Simulation summary

According to DFT (PBE), marcasite FeS2 (Pnnm) (+1.6% uniaxial strain along [001]) has a me* of 1.49 m0.
According to SCAN, Ir has an average DOS within approximately ±0.2 eV of the Fermi level of 0.769 states/eV per atom, a Fermi velocity averaged over the Fermi surface of 8.995 10⁵ m/s, a Hill shear modulus of 270.8 GPa, a Young's modulus E in the Hill approximation of 664.6 GPa, an elastic constant C11 of 714.8 GPa and an elastic constant C12 of 252.2 GPa. In the lab, Ir (Fm-3m) shows a shear modulus of 208.88 GPa (A1 (fcc)), a Young's modulus of 517 GPa (fcc, 293 K, static), a C11 of 580 GPa (single crystal, 300 K) and a C12 of 242 GPa (single crystal, 300 K).
According to r2SCAN+rVV10, As4SeS (P-3m1) has a mean atomic volume of 21.8 Å^3/atom.
At the DFT (PBEsol) level, a two-dimensional (2D) nanosheet of S₃Se₃Sn₂Zr (at the lattice parameters of TiSn₂S₃Se₃) shows a calculated direct gap Eg,dir of 0.905 eV.
At the rVV10 level, monoclinic MoO₆W (#11) shows a calculated direct gap Eg,dir of 2.225 eV.
At the DFT (PBE) level, B20 MnSi shows a net magnetic moment μ of 0.49 μB per atom. In experiments on it, the saturation moment per atom is 0.2 μB (B20, spontaneous moment per Mn; helimagnetic in zero field).
At the GW (G0W0@PBE) level, monoclinic Hg₂Te₃Zn (#5) ((001) plane strained biaxially by +2%) shows a calculated direct gap Eg,dir of 1.357 eV.
According to PET-OMat-S (machine-learned potential), hexagonal Co₃P₂Zr (#191) has an elastic constant C44 of 57.85 GPa, an isotropic Poisson ratio (VRH) of 0.328, a longitudinal acoustic velocity (polycrystalline average) of 6.415 km/s, a transverse elastic wave velocity in the polycrystal of 3.249 km/s and a Debye temperature derived from elastic moduli of 467.4 K.